{"compound": "single Y atom on S-deficient freestanding monolayer 1T-PtS2, with a closest pair of S atoms removed from the top and bottom surfaces", "system": "where it lands", "method": "r2SCAN+rVV10", "Bader charge of Y [e]": 1.92, "Hirshfeld moment of Y [μB]": 0.01, "net spin moment [μB]": 1, "shortest Y-S distance [Å]": 2.59, "shortest Y-Pt distance [Å]": 2.62}
{"compound": "RhSi", "space_group": "Pnma", "system": "Y on Rh's site", "method": "r²SCAN", "Bader charge of Y [e]": 1.57, "magnetic moment of Y [μB]": 0, "relaxation volume [Å³]": 15.4, "shortest Y-Si distance [Å]": 2.68, "shortest Y-Rh distance [Å]": 2.82}
{"compound": "cubic Y2O3", "space_group": "Ia-3", "system": "Si on Y's site next to a vacancy of Y, charge -2, on the Y site with 6 O at 2.25 to 2.33 Å", "method": "r²SCAN", "Bader charge of Y (one atom 4.8 Å from the defect's centre) [e]": 2.20, "Bader charge of Y (one atom 4.9 Å from the defect's centre) [e]": 2.20}
{"compound": "(001)-oriented monoclinic HfO2 between (001)-oriented Ti3AlC electrodes", "system": "added Y atom (bonded to 6 O at 2.16 to 2.46 Å and 1 Al at 3.41 Å; 2.9 Å into the monoclinic HfO2(001) from the electrode's outer plane) at Y on Hf's site (2.9 Å into the monoclinic HfO2(001) from the electrode's outer plane) in a stack", "method": "r²SCAN", "remark": "one small model of the interface; the stack's own moments are left out", "Bader charge of Y (ground state) [e]": 2.18, "gain of electrons on the atom with a core hole (in the bands within about 1 eV of the Fermi level)": 0.50}